Within HSE06, InGaAl3Sb5 in R3m (-1.5% biaxial strain in the (0001) plane) is found to have a volume of 29.7 Å³ per atom.

SrPd₂SnP in I4mm (+2.4% biaxial strain in the (001) plane) was studied in vdW-DF3-opt1, where its calculated band gap equals 0.00 eV.

Within rev-vdW-DF2, SrPb₂Br₆ in R3̄m is found to have a calculated band gap of 2.39 eV.

InCoS2 in R-3m (on the lattice of AuCoS2) was studied in PBEsol+DMFT, where its largest lasting moment of a d shell in the paramagnet equals 0.033 μB, its largest instantaneous moment of a d shell equals 1.290 μB and its mass enhancement of the quasiparticles equals 1.122.

Within RPA@r²SCAN, W2ZnC in R-3m is found to have a formation energy of 0.19 eV per atom.

Within PET-MAD-S 1.6 (machine-learned potential), Zn₃Sb₂ in C2/m (+2.4% biaxial strain in the (010) plane, other dimensions held) is found to have an energy relative to the unstrained cell of 7.528 meV/atom and a mean in-plane stress, positive in tension of 1.862 GPa.

Within PBEsol, Sc2MoO6 in I-42m is found to have a density of 4.327 g/cm³, a mean distance to the nearest neighbour of 1.926 Å, a lattice constant a of 3.858 Å, a lattice constant c of 14.54 Å and a mean distance from the Sc site to its 6 nearest neighbours of 2.124 Å.

Lu2Cu2SrPbTe6 in Amm2 was studied in r²SCAN+rVV10, where its formation energy equals -1.08 eV per atom.

Within HSE06, KLiZn₃O₄ in Cm is found to have a calculated band gap of 3.29 eV.

Within r2SCAN, Mn2PtPdNi4 in Pmm2 is found to have a density of 10.70 g/cm³, a mean distance to the nearest neighbour of 2.547 Å, a lattice constant a of 3.665 Å, a lattice constant b of 3.712 Å, a lattice constant c of 7.371 Å and a mean distance from the Mn site to its 12 nearest neighbours of 2.608 Å.

Within HSE06+D3, C4H6N4O3S2 in P-1 (at 2 GPa) is found to have a calculated smallest direct gap of 4.458 eV.

Within PET-OMat-S (machine-learned potential), Pd₂AuSn in P4/mmm is found to have a bulk modulus of 134 GPa.

Within r2SCAN, Zr₂Fe₂In in P4/mbm (remark: doubtful) is found to have a volume of 18.1 Å³ per atom.

TiNb₄C₄ in I4/m (+2% uniaxial strain along [110], other dimensions held) was studied in TPSS, where its calculated band gap equals 0.00 eV.

Al₅PAs₄ in Imm2 was studied in PBEsol (remark: doubtful), where its mean electron effective mass equals 0.31 electron masses.

Within PBEsol, CaMg₃La₂Ni₄ in C222 is found to have a density of states within about 0.2 eV of the Fermi level of 0.662 states/eV per atom.

Within r²SCAN+D3(BJ), IrSBr in Pmmn is found to have a formation energy of -0.57 eV per atom.

InB3N4 in Cm was studied in HSE06, where its calculated band gap equals 1.44 eV.

Within LAK, V₇Rh in I4/mmm (-3% biaxial strain in the (001) plane) (remark: doubtful: the average over energy may be far from the value at the Fermi level itself, and can even change the other way) is found to have a density of states within about 0.2 eV of the Fermi level of 0.814 states/eV per atom.

Fe₃As in Pm3̄n was studied in optB88-vdW, where its net magnetic moment equals 1.73 μB per atom.

Measurements on Kr (solid, Fm-3m) at ambient pressure find a band gap of 11.6 eV (single crystal). Kr in Fm-3m (at 4 GPa) was studied in evGW0@r²SCAN, where its calculated smallest direct gap equals 11.63 eV.

Within PBEsol, Sc₅Ag₄In in P4/mmm is found to have a formation energy of -0.34 eV per atom.

Experimentally, CdS (wurtzite, P63mc) at ambient pressure has a band gap of 2.42 eV (at Γ). B1 CdS (at 2.5 GPa) was studied in r²SCANh, where its calculated smallest direct gap equals 3.168 eV.

NpRh₂Ge₂ in I4/mmm (+3% uniaxial strain along [001]) was studied in MACE-MPA-0 (machine-learned potential), where its energy relative to the unstrained cell equals 6.253 meV/atom and its uniaxial stress, positive in tension equals 3.699 GPa.

Within HISS, Ta₂MnPt₉ in P4/mmm is found to have a calculated band gap of 0.00 eV.

Within PBEsol, CsKI₂O₆ in Pm is found to have an onset of strong absorption (10 per μm) of 3.176 eV, a reflectance at 589 nm of 15.35 %, a refractive index at 589 nm of 2.288, an extinction coefficient at 589 nm of 0.000, a refractive index at 193 nm of 1.879 and an extinction coefficient at 193 nm of 0.736.

Experimentally, unstrained SnO2 (P42/mnm) has an electron mass of 0.3 m_e (density-of-states). Within SOGGA, scrutinyite-type SnO₂ (-4.5% biaxial strain in the (100) plane) is found to have a mean electron effective mass of 0.19 electron masses.

La2Pd4GeSb3 in P-4m2 was studied in sX-LDA (remark: doubtful), where its density of states within about 0.2 eV of the Fermi level equals 0.353 states/eV per atom.

Within Stillinger-Weber (force field), Cd₂Zn₂SeTe₃ in P4̄m2 is found to have a shear modulus (Hill average) of 22.83 GPa, a Young's modulus (Hill average) of 59.75 GPa, an elastic constant C11 of 80.15 GPa, an elastic constant C12 of 32.23 GPa, an elastic constant C13 of 41.68 GPa and an elastic constant C33 of 77.61 GPa.

Within r2SCAN, Ti₇Sb in I4/mmm is found to have a density of 5.362 g/cm³, a mean distance to the nearest neighbour of 2.856 Å, a lattice constant a of 4.039 Å, a lattice constant c of 17.35 Å and a mean distance from the Sb site to its 12 nearest neighbours of 2.971 Å.

Within WC, a 2D slab of CdBr₂ (+2% uniaxial strain in its plane, at right angles to a shortest lattice vector, other dimensions held) is found to have a calculated smallest direct gap of 3.181 eV.

TaW₇ in I4/mmm was studied in rev-vdW-DF2, where its calculated band gap equals 0.00 eV.